DFT results

We ran r2SCAN-D4//ωB97X-D3(BJ) on gaseous Zr(NH2)(NMe2) (name: amido(dimethylamido)zirconium) (remark: not checked against measurements) and found that its negative-ion vertical detachment energy is 0.34 eV.
We ran PW6B95-D3(BJ)//ωB97X-D3(BJ) on the oxo-transfer reaction CrO2Cl2 + CO → CrOCl2 + CO2 in the gas phase (remark: the same calculation in ωB97M-V missed its lab check on activation energies; spin-contaminated) and found that its enthalpy barrier at 298 K with respect to the free reactants on the singlet potential energy surface is 71.3 kJ mol⁻¹.
When hexagonal close-packed Ru(11-20) with one H adsorbate per cell (periodic surface cell of 80 Å²) is calculated with PBEsol + Boltzmann transport (remark: the same calculation in r2SCAN missed its lab check), the diffusivity of surface scattering, 1 - p (0 if perfectly specular) is 0.669, the surface-scattering contribution to the resistivity–thickness product per surface, thick-film limit, averaged over current directions is 5.17 μΩ cm nm, the surface-scattering contribution to the resistivity–thickness product per surface, thick-film limit, current along [0001] is 2.74 μΩ cm nm, the surface-scattering contribution to the resistivity–thickness product per surface, thick-film limit, current along [1-100] is 7.62 μΩ cm nm, the σd (diffuse scattering, per defect) is 4.1 Å² and the defect-induced increase in the resistivity-thickness product, scaled to a defect density of 1 nm⁻² is 0.32 μΩ cm nm.
We ran rev-vdW-DF2//r2SCAN+rVV10 on the reaction O-AlMe(OiPr)* → O-AlHMe* + Me2C=O (β-hydride elimination; following O-H* + AlMe2(OiPr) → O-AlMe(OiPr)* + CH4; the grafted Al is bonded to one O and one OH of the surface) on hydroxylated α-Al2O3(0001) with 15.3 bridging OH/nm² (1.37 nm² surface cell) (remark: not checked against measurements; a lower path may exist) and found that its forward activation energy is 2.23 eV, its Eb,rev referenced to the adsorbed products is 0.48 eV and its overall kinetic barrier for reaction and desorption (largest cumulative climb between any state and a later one) is 2.35 eV.
We ran r²SCAN on an interstitial O2 molecule in a-InGaZnO of composition In:Ga:Zn = 1:1:2 (charge -1, as a superoxide ion, with O bonded to In at 2.26 Å, and O bonded to Zn at 2.13 Å, Zn at 2.48 Å) (remark: a learned potential made the glass) and found that its interatomic distance in the O–O bond is 1.318 Å, its ω_max of the defect (harmonic, host fixed) is 1204 cm⁻¹ and its average net Bader charge on that O is -0.39 e.
We ran optB88-vdW//rev-vdW-DF2 on an adlayer of TaCp on N-terminated ε-TaN(10-11) (surface cell area 1.96 nm²) (remark: not checked against measurements; a forced packing, past saturation) and found that its average formation energy per adsorbed species at 4.6 per square nanometre, referred to solid tantalum and the gases CH4 and H2 is 4.55 eV and its average formation energy per adsorbed species at 5.1 per square nanometre, referred to solid tantalum and the gases CH4 and H2 is 4.97 eV.
We ran detailed balance with unit sticking on RPBE//rev-vdW-DF2 on AlH2(EtCp) adsorbed on Al/Co-terminated CoAl(110) (remark: the same calculation in rev-vdW-DF2 missed its lab check on binding energies; some starts fell apart, so it may be short-lived) and found that its log10 k_des(200 °C) in s⁻¹ is -0.6, its log10 k_des(300 °C) in s⁻¹ is 3.0 and its log10 k_des(400 °C) in s⁻¹ is 5.5.
When cyclopentadiene dehydrogenation (CpH* → (Cp)* + H*) on Al-terminated Al3Ta(110) is calculated with rev-vdW-DF2 (remark: not checked against measurements), the reaction energy at infinite separation of the adsorbed species is -0.12 eV.
When an O atom (bonded to 1 Ga and 3 Zn; to 1 Ga and 2 Zn without the defect; 3.17 Å from the defect) at an O vacancy holding one H (charge -1; as H on metal; the missing O was bonded to 2 Ga and 2 Zn; nearest metals Ga at 1.8 Å, Zn at 2.6 Å, Zn at 2.8 Å, Zn at 3.3 Å and Zn at 3.4 Å) in a-GaZnO (Ga:Zn = 1:2) is calculated with HSE06 on r2SCAN geometries (remark: such values missed their lab check; a learned potential made the glass; metals trap two of the electrons, and in HSE06 such forms are almost never as stable as charge +1; includes a lasting rearrangement of the glass), the ¹⁷O C_Q is 3.16 MHz.
We ran ωB97X-D3(BJ) on gaseous W(CO)4(SMe2)⁺ (doublet, cation of: tetracarbonyl(dimethyl sulfide)tungsten) and found that its largest C–W–S bond angle is 135 degrees.
When an O atom (neighbours Ga at 1.85 Å (which has 3 O), Zn at 1.91 Å (5 O), Ga at 2.15 Å (5 O), In at 2.28 Å (6 O); 3.18 Å from the defect) at an O vacancy holding one H (charge 0; as H on metal; the missing O was bonded to 2 Ga and 1 Zn; nearest metals Ga at 1.8 Å, Ga at 1.9 Å, Zn at 2.6 Å, Ga at 3.5 Å and Zn at 3.6 Å) in amorphous phase of In-Ga-Zn-O with 1:3:2 cation stoichiometry is calculated with r²SCAN (remark: a learned potential made the glass; this form is never the stable one in HSE06), the spin-up minus spin-down s-electron count in the atomic PAW sphere is 0.005 electrons and the np↑ − np↓ within the atomic PAW sphere is 0.049 electrons.
When a nearest-neighbor F_{i}–F_{O} pair in InGaZnO4 in P2/m, no. 10 (Ga and Zn ordered in rows, charge +2, spin 1, on the O site with 2 Ga and 2 Zn at a mean 1.99 Å, about C1 symmetry, nucleus: F with 1 Ga at 1.89 Å and 2 Zn at 2.00 to 2.03 Å, part of the defect, 4.51 Å from the atom with the most spin) is calculated with r2SCAN on HSE06 geometries (remark: the defect's images may have set the spin's place; in a test radical the isotropic part was over 25% off the all-electron value), the isotropic ¹⁹F hyperfine coupling constant is 7.03 MHz and the ¹⁹F axial hyperfine parameter (A∥ − a_iso)/2 is 18.6 MHz.
We ran LAK + Landauer transport on Ti at the Σ9 (221)[1-10] symmetric tilt boundary in face-centred cubic Cu (replacing Cu, 2.61 solute atoms per nm²) (remark: the same calculation in r2SCAN missed its lab check on pure metals' clean boundaries; may not be converged) and found that its excess specific resistance relative to the clean boundary is 0.331 fΩ m², its area-specific resistance is 0.585 fΩ m², its mean electron reflectance is 40.0 % and its Landauer conductance per unit area is 0.6830 ×10¹⁵ S/m².
We ran HSE on a nearest-neighbor O_{i}–V_{Si} pair in Si (global-minimum configuration found for each charge state) (remark: a charge isn't stable at this strain) and found that its (+1/0) charge transition level above the VBM at -1.5% hydrostatic volume change is -0.075 eV, its Ev-referenced +1/0 charge-state transition energy at -2% biaxial strain in the (001) plane, most favourable orientation is -0.499 eV, its Ev-referenced +1/0 charge-state transition energy at +2% biaxial strain in the (001) plane, most favourable orientation is -0.062 eV and its thermodynamic transition level (+1/0) relative to the valence band maximum, uniaxial stress along [110] giving -1% strain, energetically preferred orientation is -0.098 eV.
When the gas-phase reaction GeCl2(NMe2)2 → GeCl(NMe2)2 + Cl is calculated with a collision-limit estimate on CCSD(T)//PBE0-D3(BJ) (remark: not checked against measurements), the upper limit of log10 k∞ (k∞ in s⁻¹) at 200 °C is -26.3, the upper limit of log10 k∞ (k∞ in s⁻¹) at 300 °C is -18.6 and the upper limit of log10 k∞ (k∞ in s⁻¹) at 400 °C is -13.2.
When the reaction Et2S2 → C2H5S* + C2H5S* (Et2S2 = diethyl disulfide) on clean Mo(110) (at a gas pressure of 10 Pa, in a 1.12 nm² simulation cell) is calculated with transition-state theory on r2SCAN+rVV10 (remark: this method missed its lab check on sticking probabilities; an upper limit; no saddle was found), the base-10 logarithm of the per-site net rate in s⁻¹ at 150 °C, assuming no competing reactions is 4.4, the base-10 logarithm of the per-site net rate in s⁻¹ at 250 °C, assuming no competing reactions is 4.3, the base-10 logarithm of the per-site net rate in s⁻¹ at 350 °C, assuming no competing reactions is 4.3 and the base-10 logarithm of the per-site net rate in s⁻¹ at 450 °C, assuming no competing reactions is 4.2.